According to HSE, Nb2VMo (Fm-3m) has a density of states within about 0.2 eV of the Fermi level of 1.073 states/eV per atom and a mean Fermi velocity of 5.853 10⁵ m/s.

According to r2SCAN+rVV10, a (0001) slab of Pt3In (P63/mmc) (6.9 Å film) (remark: doubtful) has a density of states within about 0.2 eV of the Fermi level of 0.986 states/eV per atom.

At the HSE level, a (001) slab of MnNi2 (I41/amd) (5.4 Å film) shows a density of states within about 0.2 eV of the Fermi level of 0.254 states/eV per atom and a largest spin moment on one atom of 4.122 μB.

According to r2SCAN+SOC, LaRhPdSbAs (P4/nmm) has a density of states within about 0.2 eV of the Fermi level of 0.405 states/eV per atom.

At the r²SCAN level, YMn2B2 (I4/mmm) shows a density of states within about 0.2 eV of the Fermi level of 0.534 states/eV per atom, a spin polarisation near the Fermi level of 11.13 % and a largest spin moment on one atom of 1.999 μB.

At the optB86b-vdW level, a sheet of VSn2S6 (R-3) (1 layer) shows a density of states within about 0.2 eV of the Fermi level of 0.353 states/eV per atom.

According to HSE, the (10-11) surface of Rh4Cu (R-3m) (9.2 Å film) (remark: doubtful) has a density of states within about 0.2 eV of the Fermi level of 0.887 states/eV per atom.

According to r2SCAN+D3(BJ), Pt5PdGe2Si (Amm2) (remark: doubtful: the k-mesh, or the interpolation on it, may be too coarse) has a density of states within about 0.2 eV of the Fermi level of 0.240 states/eV per atom.

According to v2-sregTM, a (010) film of MoPt5 (about 12 Å thick) has a density of states within about 0.2 eV of the Fermi level of 1.244 states/eV per atom.

According to GGA-PBEsol, the (100) surface of In8Sn3 (C2/m) (10.2 Å film) has a density of states within about 0.2 eV of the Fermi level of 0.455 states/eV per atom.

At the rMS-RPBEl level, the (001) surface of TiNbAu (P4/nmm) (9.2 Å film) shows a density of states within about 0.2 eV of the Fermi level of 1.210 states/eV per atom.

According to HSE, a (010) film of Pt5In (about 8 Å thick ({110} on the underlying cubic axes)) has a density of states within about 0.2 eV of the Fermi level of 0.674 states/eV per atom.

At the GGA-PBEsol level, the (001) surface of BaCuSn2 (Cmcm) (6.9 Å film) shows a density of states within about 0.2 eV of the Fermi level of 0.830 states/eV per atom.

At the SOGGA level, Ru3Rh3Co (R3m) shows a density of states within about 0.2 eV of the Fermi level of 1.203 states/eV per atom, a spin polarisation near the Fermi level of -7.72 % and a largest spin moment on one atom of 1.779 μB.

According to r²SCAN, a (101) slab of U2O2Te (I4/mmm) (11.1 Å film) (remark: doubtful) has a density of states within about 0.2 eV of the Fermi level of 0.611 states/eV per atom and a spin polarisation near the Fermi level of 99.96 %.

According to r²SCAN, Pt5Ni4Cu (P4/mmm) has a density of states within about 0.2 eV of the Fermi level of 0.908 states/eV per atom, a spin polarisation near the Fermi level of -59.08 % and a largest spin moment on one atom of 1.013 μB.